Computed values

Compound	Case	Theory	Remark	Dopant or impurity segregation energy, bulk Ru substitutional site as zero (negative if trapped) [eV]
Ga in hcp Ru at the symmetric tilt grain boundary with boundary plane (11$\bar{2}$1) and rotation axis [1$\bar{1}$00]	Ru substitutional site, 0.7 Å off the boundary plane, 1 solute/0.84 nm²	r²SCAN	this method missed its lab check	-0.62